{"compound": "molybdenum trioxide", "space_group": "No. 191", "method": "PBE", "polycrystalline shear modulus in the Voigt-Reuss-Hill approximation [GPa]": 101.8, "modulus of elasticity (Hill average) [GPa]": 252.3, "second-order elastic constant C11 [GPa]": 338.6, "second-order elastic constant C12 [GPa]": 78.58, "second-order elastic constant C13 [GPa]": 32.89, "second-order elastic constant C33 [GPa]": 494.5}
{"compound": "Ga5AlSb6", "space_group": "C222", "method": "PET-OMat-S+D3(BJ) (machine-learned potential)", "polycrystalline shear modulus in the Voigt-Reuss-Hill approximation [GPa]": 30.49, "modulus of elasticity (Hill average) [GPa]": 75.70}
{"compound": "cubic perovskite CsHgF3", "method": "SevenNet-l3i5 (machine-learned potential)", "polycrystalline shear modulus in the Voigt-Reuss-Hill approximation [GPa]": 15.55, "modulus of elasticity (Hill average) [GPa]": 42.12, "second-order elastic constant C11 [GPa]": 75.46, "second-order elastic constant C12 [GPa]": 34.72, "second-order elastic constant C44 [GPa]": 12.96}
{"compound": "Cs2Rb3KBr6", "space_group": "No. 65", "method": "PBE", "polycrystalline shear modulus in the Voigt-Reuss-Hill approximation [GPa]": 6.52, "modulus of elasticity (Hill average) [GPa]": 16.84, "frequency of the highest optical mode at Γ in the computed cell [1/cm]": 92.51, "mixing enthalpy with respect to P4/mmm CsRbBr2 and P4/mmm RbKBr2 [meV/atom]": 6.129, "Poisson's ratio from the Hill-averaged bulk and shear moduli": 0.291, "longitudinal sound speed in the polycrystalline material [km/s]": 2.425}